Compound  Method  Remark  Segregation energy from the same defect in bulk NiAl (negative if bound) [eV]
transport of a substitutional P atom with an accompanying vacancy on the Ni sublattice along the Σ3 (111)[11̄0] symmetric tilt grain boundary of CsCl-prototype NiAl  r2SCAN  not checked against measurements  -1.58